{"compound": "tetragonal LiMnO2", "space_group": "I41/amd", "method": "a study of an altermagnet's splitting in HSE06 (with r²SCAN+U's k-mesh correction)", "remark": "from a coarse k-mesh", "HSE06 mean altermagnetic band splitting [eV]": 0.078}